Computed values

monoclinic Cd1 Cs1 Ga1 P2 (C2/m) by r2SCAN+D3(BJ) (remark: doubtful: it includes the strain energy of another functional's geometry) => formation enthalpy -0.4 eV per atom
tetragonal Cd1 O2 Zn1 (I-42d) by MACE-MPA-0 (machine-learned potential) => formation enthalpy -1.3 eV per atom
cubic F6 Ga1 W1 (F-43m) by PET-MAD-S 1.6 (machine-learned potential) => formation enthalpy -2.4 eV per atom
tetragonal Ba5 Bi2 O1 Se1 (P4/mmm) by LAK (remark: doubtful: it includes the strain energy of another functional's geometry) => formation enthalpy -1.7 eV per atom